Simulation summary

PBEsol on r2SCAN geometries run on W-site La in amorphous WSi2, mean across local environments, one per site (remark: not checked against measurements; a learned potential made the glass; some hops differ from the host atom's; only 1 site gave a value; sites were chosen for an easy hop of the host's atom) finished: activation energy of the vacancy hop relative to W's own (barrier difference less binding) = -2.74 eV